{"formula": "InN", "case": "(10-10) in-plane biaxial strain of -4.5%, no out-of-plane cell relaxation", "xc": "DFT (PBEsol)", "E_strained − E_unstrained [meV/atom]": 65.64, "mean in-plane stress σ_∥ (positive = tensile) [GPa]": -16.44}
{"formula": "tetragonal Hg5Se4Te", "sg": "I-4m2", "case": "+2% strain along [001], no Poisson relaxation", "xc": "DFT (PBEsol)", "E_strained − E_unstrained [meV/atom]": 2.107, "uniaxial stress (+ tensile, − compressive) [GPa]": 1.120}
{"formula": "rhombohedral InGaSe2", "sg": "R3m", "case": "uniaxial strain ∥ [1-100]: +4.5%", "xc": "r2SCAN+rVV10", "E_strained − E_unstrained [meV/atom]": 11.83, "uniaxial stress (+ tensile, − compressive) [GPa]": 3.089}
{"formula": "trigonal Sn3S5Se", "sg": "P3m1", "case": "(0001)-plane biaxial strain: -1.5%", "xc": "PBE+D3(BJ)", "E_strained − E_unstrained [meV/atom]": 4.857, "mean in-plane stress σ_∥ (positive = tensile) [GPa]": -2.267}
{"formula": "Ta2NbSi6", "sg": "C222", "case": "-1.5% biaxial strain in the (001) plane, other dimensions held", "xc": "DFT-LDA", "remark": "doubtful: it includes the strain energy of another functional's geometry", "E_strained − E_unstrained [meV/atom]": -10.56}
{"formula": "Zr3TiPt4Si4", "sg": "Pm", "case": "-1% biaxial strain in the (001) plane", "xc": "r2SCAN meta-GGA", "E_strained − E_unstrained [meV/atom]": 3.759, "mean in-plane stress σ_∥ (positive = tensile) [GPa]": -3.762}
{"formula": "trigonal Pb3S2Se", "sg": "P-3m1", "case": "+1.5% strain along [11-20], no Poisson relaxation", "xc": "MACE-MPA-0 (machine-learned potential)", "E_strained − E_unstrained [meV/atom]": 1.482, "uniaxial stress (+ tensile, − compressive) [GPa]": 1.110}
{"formula": "orthorhombic Ca2SnO4", "sg": "Pbam", "case": "[100], [010] shear strain component = +1.2%", "xc": "CHGNet 0.3.0+D3(BJ) (machine-learned potential)", "E_strained − E_unstrained [meV/atom]": 0.354, "stress in shear [GPa]": 0.717}